First-principles data

[PBEsol ΔSCF on HSE06 geometries] Si/Si0.75Ge0.25(001) pseudomorphic heterostructure, Si atom (bonded to 4 Si at 2.36 to 2.37 Å; 2.9 Å from the defect's centre; 2.0 Å into the Si from the interface) at interstitial H (charge -1; 1.9 Å into the Si from the interface) in a stack (remark: atoms' shifts narrowly missed their lab check; one small model of the interface; the frozen core made Si's shifts 12% too large in test molecules): EB(Si 2p, with defect) − EB(Si 2p, same atom without defect) = -0.24 eV, Si 2p core-level shift in the initial-state approximation, with respect to the same atom in the absence of the defect = -0.24 eV, ΔEB^final(Si 2p), screening term only, vs. the same atom without the defect = 0.00 eV
[PBEsol] GeTe (space group R3m, rhombohedral), polar rhombohedral structure, in compression along [10-10], other stresses relaxed: compressive load per unit instantaneous area at 0.8% axial shortening = 0.65 GPa, compressive load per unit instantaneous area at 2% axial shortening = 1.61 GPa, compressive load per unit instantaneous area at 4% axial shortening = 3.17 GPa, compressive load per unit instantaneous area at 6% axial shortening = 4.52 GPa, compressive load per unit instantaneous area at 8% axial shortening = 5.43 GPa
[ωB97X-D3(BJ)] gas-phase reaction MoCl5 + SiH3OH → Mo(OSiH3)Cl4 + HCl, second reactant: a molecular model of a lone silanol, in its smallest model; surface modeled: silica: activation entropy ΔS‡ at 298 K and 1 bar for the doublet pathway from isolated reactants = -178.8 J/(mol K), zero-point energy of the doublet transition state relative to the separated reactants = -7.2 kJ/mol
[r²SCAN] zirconium in place of an tantalum atom in amorphous Cu50Ta50, unweighted average over sites (remark: not checked against measurements; a learned potential made the glass; only 1 site gave a value; sites were chosen for an easy hop of the host's atom): binding energy to a neighboring Ta vacancy (positive = attractive) = 0.85 eV
[harmonic transition-state theory on r2SCAN+rVV10//rev-vdW-DF2] surface reaction Ta(CH3)3Cl2* → Ta(CH3)3Cl* + Cl* over Al-terminated Al3Ta(110) with a preadsorbed Cl density of 7.2 per nm², in-plane cell area 1.4 nm² (remark: the same calculation in rev-vdW-DF2 missed its lab check on clean surfaces' barriers; the surface itself rearranges; the layer rearranges into a lower form than its reference; the layer has a lower arrangement that the search missed; the barrier may be far too high, as the path may not begin at the reactant's lowest pose; counts from the reactant's rearranged layer; may include a further rebuilding of the surface; only an estimate, as no saddle converged; may be too fast, as any rise to the separated fragments isn't counted): log10 of the forward rate constant in s⁻¹ at 200 °C = -5.7, log10 of the forward rate constant in s⁻¹ at 300 °C = -2.3, log10 of the forward rate constant in s⁻¹ at 400 °C = 0.1
[r²SCAN] amorphous In-Ga-Zn-O (In:Ga:Zn = 3:1:1), Zn atom (bonded to 4 O; 2.09 Å from the defect) at an O vacancy (charge +2; the missing O was bonded to 3 In and 1 Zn; nearest metals Zn at 2.1 Å, In at 2.3 Å, In at 2.4 Å, In at 2.6 Å and Ga at 3.8 Å) (remark: not checked against measurements; a learned potential made the glass; without the cell's charged background, about 0.2 eV higher per unit of positive charge; with the core hole its sign may differ): initial-state ΔBE(Zn 1s) vs. the Zn mean in the defect-free film = 0.51 eV, defect-induced initial-state shift in the Zn 1s binding energy of the same atom = 0.58 eV
[r2SCAN+rVV10] clean InAs(110), reaction Si2Cl6 → SiCl3* + SiCl3* (dissociative adsorption; SiCl3 = trichlorosilyl), A = 1.57 nm² per surface cell: Si-As bond length of the newly formed bond in the product = 2.31 angstrom, Si-In bond length of the newly formed bond in the product = 2.62 angstrom
[DD-r2SCAN] InGaZnO4 (space group P2/m, monoclinic), pair made of Si on the Ga site and Li on the Zn site, cation-ordered cell, M = 1 μB at charge +1, M = 0 μB at charge 0: offset ΔQ of the potential energy curve minima for charge states +1 and 0 = 4.27 amu^½ Å, largest atomic displacement between the +1 and 0 charge states = 0.34 angstrom
[RPBE//rev-vdW-DF2] reaction SiN(CH3)2* → N(CH3)2* + Si* on Ru/Si-terminated CsCl-type RuSi(110) precovered with 14.4 Si per nm², in-plane cell area 0.97 nm² (remark: the surface itself rearranges; an adsorbed state may be short-lived): transition-state energy relative to the separately adsorbed products = 0.91 eV
[r2SCAN+rVV10] NiF2 (bulk) (space group P42/mnm), etch reaction NiF2(s) + 2 Hhfac(g) → Ni(hfac)2(g) + 2 HF(g) (remark: a structure isn't fully relaxed; another spin state is close in energy): energy of the overall reaction per atom removed = 1.47 eV
[r2SCAN+rVV10] non-polar orthorhombic (Pbcn) HfO2 with N on 1.56% of the anion sites and F on 1.56% of the anion sites, fully relaxed Hf32O62NF supercell: effective coordination number around Hf = 5.8, mean bond length of hafnium atoms = 2.081 angstrom, effective coordination number around O = 2.9, mean bond length of oxygen atoms = 2.081 angstrom, effective coordination number around N = 3.0, mean bond length of nitrogen atoms = 2.020 angstrom
[r²SCAN] amorphous Ga-Zn oxide (Ga:Zn = 2:1), O atom (bonded to 3 Ga and 1 Zn; 3.21 Å from the defect) at an O vacancy (charge 0; the missing O was bonded to 2 Ga and 1 Zn; nearest metals Zn at 1.3 Å, Ga at 1.6 Å, Ga at 2.8 Å, Ga at 3.2 Å and Ga at 3.5 Å) (remark: such values missed their lab check; a learned potential made the glass; includes a lasting rearrangement of the glass): nuclear quadrupole coupling constant C_Q of ¹⁷O = 2.53 MHz, ηQ = 0.21
[r2SCAN+rVV10] initially bare anatase TiO2(001), after replacing 5.5 O per nm² by 2 F each, reaction O(surface) + 2 HF(g) → 2 F(surface) + H2O(g), 1.28 nm² cell (remark: not checked against measurements; the starting surface has a lower form): integral reaction energy at this coverage, averaged from zero coverage = -2.07 eV, average reaction energy from 3.1 per nm² to this coverage = -1.51 eV
[r2SCAN+rVV10] adsorbate-free Si(111)-2×2 with adatoms, reaction SiCl4(g) → SiCl3* + Cl* (dissociative adsorption; SiCl3 goes to the Si rest atom and Cl to the Si adatom) at an adatom and the nearest rest atom (bare Si and bare Si), in-plane supercell area of 1.54 nm² (remark: the saddle may be that of another motion): zero-point energy correction to the activation barrier from the adsorbed state = -0.01 eV, ΔZPE‡ relative to the separated reactants = 0.00 eV
[r2SCAN+rVV10] one Br atom on free-standing graphene with a 21.8° tilt boundary of pentagons and heptagons (remark: barely checked against measurements; a lower site may be missing): binding energy Eb at the lowest-energy site (with respect to the isolated atom, positive for binding) = 0.79 eV, deepest-site energy with respect to half a Br2 molecule = 0.37 eV, deepest-site energy referenced to an adatom on the defect-free sheet = -0.05 eV
[r2SCAN molecular dynamics] initially bare cubic TaN(100), then modified (N replaced by O: 1.3 per nm²), recoil ejection of O from the surface, single trajectory, topmost O bonded to 1 surface Ta atom and given 9.049 eV of kinetic energy along the outward normal, 0.77 nm² supercell, T = 0 K: outward normal displacement of O at t = 5.51 fs = 0.53 angstrom, outward normal displacement of O at t = 12.94 fs = 1.05 angstrom, outward normal displacement of O at t = 23.48 fs = 1.58 angstrom, outward normal displacement of O at t = 35.14 fs = 2.02 angstrom, outward normal displacement of O at t = 51.83 fs = 2.52 angstrom
[r2SCAN+rVV10 on rev-vdW-DF2 geometries] bare wurtzite ZnO(10-10), ordered monolayer of the carboxylic acid C11H5F17O2 (R-COOH → RCOO* + H*, R = 1H,1H,2H,2H-perfluorodecyl, H* on a surface anion), Γ = 2.39 molecules nm⁻², 2/cell (remark: not checked against measurements): ΔE_rxn per molecule (vs uncoated surface + gas, negative if favourable) = -3.42 eV
[RPBE + harmonic transition-state theory on rescaled rev-vdW-DF2 geometries and vibrations] penetration of atomic carbon into the silicon-terminated (021) surface of ZrSi2, axes c < a < b, 1.6 C atoms/nm², from its most stable site up to 2.58 Å deep to that 2.58 to 5.16 Å deep (remark: not checked against measurements; a host atom moved far off its site): log₁₀(k/s⁻¹) at 200 °C = -10.8, log₁₀(k/s⁻¹) at 300 °C = -6.6, log₁₀(k/s⁻¹) at 400 °C = -3.7
[rev-vdW-DF2] SiH2I/Si-terminated NiSi2(111) with an Ni precoverage of 15.6 nm⁻², in-plane cell area 1.15 nm²: nearest-neighbour Si_ads–Ni_surf distance = 2.31 angstrom, nearest-neighbor distance from adsorbate Si to surface Si = 2.92 angstrom, nearest-neighbour H_ads–Ni_surf distance = 1.68 angstrom, nearest-neighbour I_ads–Ni_surf distance = 2.59 angstrom, d_Si–H of the adsorbed species = 1.62 angstrom, d_Si–I of the adsorbed species = 2.60 angstrom
[rev-vdW-DF2] Zn in place of one Al atom 4.2 Å below the Al/Ru-terminated RuAl(110) surface: height h of Zn above the top atoms of the bare surface = -4.21 angstrom, off-site relaxation distance of zinc = 0.00 angstrom, distance between Zn and the closest Ru atom = 2.59 angstrom, distance between Zn and the closest Al atom = 2.98 angstrom, q_Bader(Zn) = 0.25 e, maximum displacement of the host atoms = 0.02 angstrom
[DD-PBE0 on HSE06 geometries] zinc-blende GaP (space group F-43m), vacancy of P next to interstitial H, charge +1, spin 1/2, about Cs symmetry, nucleus: Ga with 3 P at 2.31 to 2.32 Å, 4.03 Å from the atom with the most spin, mean of 2 alike (remark: this charge is never the stable one; the isotropic part lacks core polarization): isotropic hyperfine parameter a(⁶⁹Ga) = 61.2 MHz, anisotropic part (A∥ − a_iso)/2 of the ⁶⁹Ga hyperfine interaction = 17.0 MHz
[r2SCAN-D4//ωB97X-D3(BJ)] the gas-phase oxidative addition MoCl4 + Cl2 → MoCl6 (remark: the same calculation in ωB97M-V missed its lab check on activation energies): activation enthalpy at 298 K relative to the separated reactants on the triplet surface = 29.7 kJ/mol
[transition-state theory on r2SCAN+rVV10] α-cristobalite SiO2(101) with a single-silanol density of 4.9 nm⁻², reaction O-H* + SiMe4 → O-SiMe3* + CH4 (first ligand exchange), in-plane supercell area of 1.63 nm² (remark: this method missed its lab check on barriers): log10 surface reaction rate constant (s⁻¹, from the adsorbed state, 300 °C) = -4.3, log10 surface reaction rate constant (s⁻¹, from the adsorbed state, 400 °C) = -2.1
[DD-PBE0 on HSE06 geometries] diamond-cubic Ge (space group Fd-3m), W on Ge's site, at the measured lattice, charge -1, spin 1/2, about D2d symmetry, nucleus: Ge with 4 Ge at 2.44 to 2.46 Å, 4.01 Å from the atom with the most spin, mean of 8 alike: N↑ − N↓ in the atom's Voronoi cell = 0.003 electrons